First-principles data

formula & space group & system & functional & result \\
\hline
Ga3AlP4 & P-43m, no. 215 & +2.4% isotropic strain within the (001) plane & GW (G0W0 from PBEsol) & theoretical electronic band gap 1.66 eV \\
Si5C4Ge & Imm2, no. 44 & -0.75% isotropic strain within the (001) plane & SCAN & near-Fermi-level density of states (DOS, window half-width ≈ 0.2 eV) 0.079 states/eV per atom \\